Calculated properties

Within PBEsol, a neutral vacancy on the Zn sublattice (V(Zn)) in MgCd2ZnS4 (P3m1, no. 156) (in-plane strain: +0.5% biaxial, plane: (0001), cell size: 32 atoms, μ_i = μ_i(pure element)) is found to have an energy of formation of 4.03 eV. Within LDA, a neutral interstitial B atom (B(i)) in MoAs2 (molybdenum diarsenide) (I4/mmm, no. 139) (27-atom host supercell, As-rich regime) (remark: doubtful: it includes the strain energy of another functional's geometry) is found to have an energy of formation of 3.71 eV. A neutral vacancy on the Ir sublattice (V(Ir)) in A15 Nb3Ir (32-atom host supercell, Nb-rich regime) was studied in SevenNet-l3i5 (machine-learned potential), where its energy of formation equals 2.17 eV. A neutral vacancy on the N sublattice (V(N)) (site 1 of 3) in Zr6CN3 (R3, no. 146) (30-site supercell, all Δμ = 0 relative to the elemental phases) was studied in r2SCAN, where its energy of formation equals 3.87 eV. A neutral B interstitial in WC-type NbN (P-6m2) (36-atom cell, Nb-rich) was studied in SevenNet-0 (machine-learned potential), where its energy of formation equals 1.68 eV. Within MACE-MPA-0 (machine-learned potential), a neutral vacancy on the O sublattice (V(O)) (site 4 of 4) in HfSnGe2O8 (Cmm2, no. 35) (24-site supercell, all Δμ = 0 relative to the elemental phases) is found to have an energy of formation of 3.86 eV. Within PBE+D3(BJ), a neutral vacancy on the Se sublattice (V(Se)) (site 2 of 4) in WMoS2Se2 (P3m1, no. 156) (36-site supercell, all Δμ = 0 relative to the elemental phases) is found to have an energy of formation of 2.82 eV. A neutral vacancy on the In sublattice (V(In)) in Y2ScInN4 (C2/m, no. 12) (32-site supercell, all Δμ = 0 relative to the elemental phases) was studied in PBEsol, where its energy of formation equals 5.21 eV.